| compound | symmetry | system | theory | total spin magnetic moment of the cell [μ_B] | maximum local spin moment [μ_B] |
|---|---|---|---|---|---|
| LaCuO3 | Ama2 | Ca substituting for La, 1 in 8 | WC | 1 | 0.364 |